When MoPt2Se5Te in Cm is calculated with r²SCAN+rVV10, the mean Mo-site bond distance (CN = 8) is 2.715 Å.